{"formula": "hexafluoroacetylacetone (enol) adsorbed on bare monoclinic HfO2(001)", "case": "coverage 0.95 per nm², reacted: split into C5HO2F6 (on Hf and O) and H (on O), 1 O-H bond opened", "xc": "ωB97M-V//r2SCAN+rVV10", "remark": "not checked against measurements; the surface is metastable, as it has a lower form; other products may be lower", "ΔE_ads, reactive, from the gas phase (exothermic < 0) [eV]": -4.59}
{"formula": "amorphous Ga-Zn oxide (Ga:Zn = 1:5)", "case": "O atom (bonded to 1 Ga and 2 Zn at 1.79 to 1.93 Å), defect-free, quenched sample 5", "xc": "LAK on r2SCAN geometries", "remark": "such values missed their lab check; a learned potential made the glass; the sign means little, as η is near 1", "¹⁷O C_Q [MHz]": 3.41}